PET-OMat-S (machine-learned potential) run on Sc4Co7Ge6 in Im-3m, neutral Sc-on-Co antisite (6-fold site), 34-atom cell, from the pure elements finished: energy of formation = 1.01 eV
DFT-LDA run on rhombohedral CdZnGe2O6 in R3, neutral missing cadmium atom, 40-atom supercell, referenced to the pure elements (remark: doubtful: it includes the strain energy of another functional's geometry) finished: energy of formation = 5.88 eV
DFT (PBE) run on hexagonal Ni3Zn2O8 in P63mc, neutral nickel on the zinc site (6-fold site), 26-atom supercell, referenced to the pure elements finished: energy of formation = 0.63 eV
DFT (PBE) run on hexagonal WRu in P-6m2, neutral ruthenium on the tungsten site, ruthenium-rich, 36 atoms/cell (remark: doubtful: it includes the strain energy of another functional's geometry) finished: energy of formation = -0.57 eV
DFT (PBEsol) run on B1 LaSb, neutral hydrogen interstitial, antimony-rich, 32 atoms/cell finished: energy of formation = 0.45 eV
r²SCAN+D3(BJ)-ATM run on rh-In2O3, neutral missing oxygen atom, oxygen-rich, 40 atoms/cell finished: energy of formation = 4.28 eV
PET-OMat-S (machine-learned potential) run on cubic SnSi3Ge4 in P-43m, neutral missing tin atom, 32-atom supercell, referenced to the pure elements finished: energy of formation = 2.31 eV
PET-OMat-S (machine-learned potential) run on trigonal InGaAs2 in P3m1, neutral arsenic on the indium site, 36-atom supercell, referenced to the pure elements finished: energy of formation = 1.33 eV
SevenNet-0 (machine-learned potential) run on Mg3Al2O6 in R3m, neutral Al vacancy (6-fold site), 44-atom cell, from the pure elements finished: energy of formation = 9.79 eV
DFT (PBEsol) run on orthorhombic IrCo2NiAl4 in Pmm2, neutral missing aluminum atom (next to 2 Co, 4 Ir and 2 Ni), 32-atom supercell, referenced to the pure elements finished: energy of formation = 2.59 eV
DFT (PBE) run on tetragonal BaCaW2O8 in I-4, neutral missing oxygen atom (site 1 of 2), 24-atom supercell, referenced to the pure elements finished: energy of formation = 5.44 eV
LAK run on trigonal HfZr2N3 in P-3m1, neutral missing hafnium atom, 24-atom supercell, referenced to the pure elements (remark: doubtful: it includes the strain energy of another functional's geometry) finished: energy of formation = 1.60 eV
revPBE+D3(BJ) run on cubic ZnO in F-43m, neutral missing oxygen atom, zinc-rich, 32 atoms/cell (remark: doubtful: it includes the strain energy of another functional's geometry) finished: energy of formation = 1.04 eV
rVV10 run on trigonal GeBi2Sb2Te7 in P3m1, neutral tellurium on the bismuth site (site 2 of 2), 36-atom supercell, referenced to the pure elements finished: energy of formation = 1.28 eV
SevenNet-l3i5 (machine-learned potential) run on MgO in Fm-3m, neutral O vacancy, 32-atom cell, O-rich finished: energy of formation = 6.95 eV
r2SCAN meta-GGA run on rhombohedral ZrNbC2 in R-3m, neutral missing niobium atom, 28-atom supercell, referenced to the pure elements (remark: doubtful: it includes the strain energy of another functional's geometry) finished: energy of formation = 6.36 eV
SevenNet-l3i5 (machine-learned potential) run on Ru2Co3Si5 in P4/mmm, neutral Si vacancy (site 1 of 3), 40-atom cell, from the pure elements finished: energy of formation = 0.06 eV
DFT (PBEsol) run on MoS2, neutral Mo-on-S antisite in a sheet, 36-atom cell, S-rich (remark: doubtful: it includes the strain energy of another functional's geometry) finished: energy of formation = 8.64 eV
r2SCAN meta-GGA run on ZrSnS2Se2, neutral sulfur on the selenium site in a sheet, 36-atom supercell, referenced to the pure elements (remark: doubtful: it includes the strain energy of another functional's geometry) finished: energy of formation = -0.21 eV
DFT (PBEsol) run on monoclinic Nb2AsP in Cc, neutral missing phosphorus atom (site 1 of 2), 32-atom supercell, referenced to the pure elements finished: energy of formation = 4.78 eV
optB88-vdW run on C49 TiSi2, neutral silicon on the titanium site, silicon-rich, 30 atoms/cell (remark: doubtful: it includes the strain energy of another functional's geometry) finished: energy of formation = 3.26 eV
MACE-MPA-0 (machine-learned potential) run on zinc blende AlP, neutral hydrogen interstitial, phosphorus-rich, 54 atoms/cell finished: energy of formation = 1.54 eV
SevenNet-l3i5 (machine-learned potential) run on alpha-AlF3 in R-3c, neutral Al interstitial, 32-atom cell, F-rich finished: energy of formation = 19.61 eV
DFT (PBE) run on hexagonal Ba3SSe2 in P-6m2, neutral missing barium atom (site 2 of 4), 36-atom supercell, referenced to the pure elements finished: energy of formation = 6.42 eV